Q: What does r²SCAN+rVV10 give for Tl₂Pb₃UTe₆ (space group C2/m)?
A: The Vzz at the Tl nucleus is -0.87 ×10²¹ V/m² and the EFG asymmetry parameter η at the Tl site is 0.71.

Task: estimate the r2SCAN result for Cu₂ZnAlSe₄ (space group I4̄2m).
Answer: Vzz at the Cu nucleus 0.77 ×10²¹ V/m², EFG asymmetry parameter η at the Cu site 0.00, absolute value of the nuclear quadrupole coupling constant of copper 4.12 MHz, highest-frequency Cu NQR line 2.06 MHz, Vzz at the Zn nucleus 0.49 ×10²¹ V/m² and EFG asymmetry parameter η at the Zn site 0.00